Simulation summary

r2SCAN on HSE06 geometries gives a nearest-neighbor Si<sub>Ga</sub>–N<sub>O</sub> pair in Ga1 In1 O4 Zn1 (space group P2/m) (Ga and Zn ordered in rows, charge +1, spin 1/2, on the O site with 2 Ga and 2 Zn at a mean 2.03 Å, about C1 symmetry, nucleus: In with 6 O at 2.13 to 2.28 Å, 3.26 Å from the atom with the most spin) (remark: the sign means little, as η is near 1) an e²Qq/h of ¹¹⁵In of 162 MHz.

r2SCAN on HSE06 geometries predicts that a nearest-neighbor F<sub>i</sub>–Ge<sub>In</sub> pair in bixbyite In<sub>2</sub>O<sub>3</sub> (space group Ia-3) (charge +1, spin 1/2, on the In site with 6 O at a mean 2.18 Å, about C1 symmetry, nucleus: In with 6 O at 2.12 to 2.31 Å, 4.45 Å from the atom with the most spin) (remark: a lower, rearranged state exists) has an e²Qq/h of ¹¹⁵In of 168 MHz and a site spin magnetisation (Voronoi-cell integration) of 0.003 electrons.